| Formula | System | Functional | Remark | Ea relative to separately adsorbed reactants [eV] |
|---|---|---|---|---|
| surface reaction CH2CHCCCHCHC* + O* ⟶ CHCHCCCHCHC* + OH* on the Ir(100) slab | - | r2SCAN+rVV10//rev-vdW-DF2 | the same calculation in rev-vdW-DF2 missed its lab check | 1.16 |
| the reaction NiCp2* + O* → Ni(Cp)* + cyclo[CH(O)CHCHCHCH]* on Ni(111) | - | optB88-vdW//rev-vdW-DF2 | the same calculation in rev-vdW-DF2 missed its lab check; the program warned about an electronic state; the path may rise further; a lower path, on which other bonds change too, may exist; only an estimate, as no saddle converged | 0.28 |
| the reaction H2* + Cl* → HCl* + H* on Al-terminated RuAl(100) precovered with 5.6 Cl per nm² | 1.07 nm² cell | optB88-vdW//rev-vdW-DF2 | the same calculation in rev-vdW-DF2 missed its lab check on clean surfaces' barriers; the search may have missed a lower arrangement of the layer | 1.14 |